First-principles data

Within DD-r2SCAN, Si-site Co in 3C-carborundum (net spin 3 μB at charge 0 and 4 μB at charge -1, in a metastable form at charge 0) (remark: the spin is unsure; such values missed their lab check) is found to have an E_em for electron capture at q = 0 (vertical, if radiative) of 1.19 eV, a vertical absorption energy for exciting an electron from the defect at charge -1 to the conduction band of 1.80 eV, a vertical transition energy for radiative hole capture, initial charge state -1 of 0.80 eV and a vertical photoionization energy for hole emission from charge state 0 of 1.41 eV.
Within DD-r2SCAN, In-site Ru in bixbyite diindium trioxide (on the In site with 6 O neighbours at a mean 2.18 Å, net spin 3 μB at charge +2 and 2 μB at charge +1) (remark: such values missed their lab check) is found to have an E_em for electron capture at q = +2 (vertical, if radiative) of 0.97 eV and a vertical absorption energy for exciting an electron from the defect at charge +1 to the conduction band of 2.49 eV.
Within r2SCAN, Ti-site Hg in antiferrodistortive strontium titanium trioxide (net spin 0 μB at charge +2 and 1 μB at charge +1) (remark: one charge is never the lowest (negative U); depends on the cell's size; may include a distortion of the host itself; such energies were too low in their lab check) is found to have an E_em for electron capture at q = +2 (vertical, if radiative) of 0.62 eV and a vertical photoionization energy for hole emission from charge state +2 of 1.68 eV.
Zr-site vanadium in monoclinic zirconium(IV) oxide (net spin 0 μB at charge +1 and 1 μB at charge 0) was studied in DD-r2SCAN (remark: such values missed their lab check), where its E_em for electron capture at q = +1 (vertical, if radiative) equals 2.70 eV and its vertical absorption energy for exciting an electron from the defect at charge 0 to the conduction band equals 5.07 eV.
C on O's site in HfO2 in Pca21 (on the O site with 4 Hf neighbours at a mean 2.18 Å, net spin 0 μB at charge +4 and 1 μB at charge +3, in a metastable form at charge +3) was studied in HISS (remark: it has rearranged away from the named sites; such values missed their lab check), where its E_em for electron capture at q = +4 (vertical, if radiative) equals 0.52 eV, its vertical absorption energy for exciting an electron from the defect at charge +3 to the conduction band equals 3.41 eV, its vertical transition energy for radiative hole capture, initial charge state +3 equals 3.56 eV and its vertical photoionization energy for hole emission from charge state +4 equals 6.45 eV.
Ga-site Zn in beta-gallium sesquioxide (on the Ga site with 4 O neighbours at a mean 1.84 Å, net spin 1 μB at charge 0 and 0 μB at charge -1, in a metastable form at charge -1) was studied in HSE06 (remark: the host also self-traps holes; such energies were too low in their lab check), where its vertical transition energy for radiative hole capture, initial charge state -1 equals 0.13 eV and its vertical photoionization energy for hole emission from charge state 0 equals 2.30 eV.
A Ge vacancy next to a Li interstitial in diamond-cubic germanium (net spin 1 μB at charge -2 and 0 μB at charge -3) was studied in HISS (remark: such values missed their lab check), where its E_em for electron capture at q = -2 (vertical, if radiative) equals 0.08 eV and its vertical photoionization energy for hole emission from charge state -2 equals 0.98 eV.
Within DD-r2SCAN, Si-site Ti next to a vacant N site in β-trisilicon tetranitride (on the N site with 3 Si neighbours at a mean 1.74 Å, net spin 0 μB at charge -1 and 1 μB at charge -2, in a metastable form at charge -1) (remark: such values missed their lab check) is found to have an E_em for electron capture at q = -1 (vertical, if radiative) of 2.08 eV, a vertical absorption energy for exciting an electron from the defect at charge -2 to the conduction band of 3.35 eV, a vertical transition energy for radiative hole capture, initial charge state -2 of 3.60 eV and a vertical photoionization energy for hole emission from charge state -1 of 4.87 eV.
In-site W next to a vacant Ga site in InGaZnO4 (indium gallium zinc oxide) in P2/m (with its cations ordered, on the In site with 6 O neighbours at a mean 2.19 Å, net spin 1 μB at charge +1 and 0 μB at charge 0, in a metastable form at charge +1) was studied in DD-r2SCAN (remark: the same atoms are lower as another defect; such values missed their lab check), where its E_em for electron capture at q = +1 (vertical, if radiative) equals 1.19 eV, its vertical absorption energy for exciting an electron from the defect at charge 0 to the conduction band equals 3.55 eV, its vertical transition energy for radiative hole capture, initial charge state 0 equals 0.53 eV and its vertical photoionization energy for hole emission from charge state +1 equals 2.89 eV.
Within DD-r2SCAN, Al-site Sr in wurtzite aluminium nitride in P6_3mc (net spin 1 μB at charge 0 and 0 μB at charge -1) (remark: such values missed their lab check) is found to have an E_em for electron capture at q = 0 (vertical, if radiative) of 3.89 eV, a vertical absorption energy for exciting an electron from the defect at charge -1 to the conduction band of 5.67 eV, a vertical transition energy for radiative hole capture, initial charge state -1 of 0.98 eV and a vertical photoionization energy for hole emission from charge state 0 of 2.76 eV.
Within HSE06, N on O's site in HfZrO4 in Pc (on the O site with 2 Hf + 2 Zr neighbours at a mean 2.19 Å, net spin 1 μB at charge 0 and 0 μB at charge -1, in a metastable form at charge 0) (remark: one charge is never the lowest (negative U); such energies were too low in their lab check) is found to have an E_em for electron capture at q = 0 (vertical, if radiative) of 2.83 eV and a vertical absorption energy for exciting an electron from the defect at charge -1 to the conduction band of 5.23 eV.
A vacant Zn site in zinc-blende ZnSe in F-43m (net spin 1 μB at charge -1 and 0 μB at charge -2) was studied in DD-r2SCAN (remark: such values missed their lab check), where its E_em for electron capture at q = -1 (vertical, if radiative) equals 1.64 eV and its vertical photoionization energy for hole emission from charge state -1 equals 1.17 eV.
Within HSE06, O-site N in A-lanthanum sesquioxide (net spin 1 μB at charge +2 and 0 μB at charge +1) (remark: one charge is never the lowest (negative U); such energies were too low in their lab check) is found to have an E_em for electron capture at q = +2 (vertical, if radiative) of 1.93 eV and a vertical absorption energy for exciting an electron from the defect at charge +1 to the conduction band of 4.46 eV.
N on O's site in alpha-Al2O3 in R-3c (net spin 0 μB at charge +1 and 1 μB at charge 0) was studied in HISS (remark: the spin is unsure; a lower electronic state was found; such values missed their lab check), where its E_em for electron capture at q = +1 (vertical, if radiative) equals 1.98 eV and its vertical photoionization energy for hole emission from charge state +1 equals 7.46 eV.
Sn-site Co in rutile tin(IV) oxide in P4_2/mnm (net spin 3 μB at charge 0 and 4 μB at charge -1, in a metastable form at charge 0) was studied in r2SCAN (remark: a lower electronic state was found; such energies were too low in their lab check), where its E_em for electron capture at q = 0 (vertical, if radiative) equals 0.19 eV and its vertical photoionization energy for hole emission from charge state 0 equals 1.59 eV.
Ti-site Ge in anatase titanium(IV) oxide in I4_1/amd (net spin 1 μB at charge +1 and 0 μB at charge 0) was studied in r2SCAN (remark: one charge would lose its carrier to a band; such energies were too low in their lab check), where its E_em for electron capture at q = +1 (vertical, if radiative) equals 1.51 eV.